- single Cu adatom on Ge-substituted Al(111) (Ge in 1/4 of the top layer): r2SCAN+rVV10 (remark: not checked against measurements; the adatom is metastable, as it's lower once it enters or rearranges the surface; the added element's arrangement is assumed) E_a for exchange with a surface atom 0.113 eV